Calculated properties

Formula	Case	Theory	Density of states within about 0.4 eV of the Fermi energy [states/eV per atom]
AlSb	sheet	WC	0.508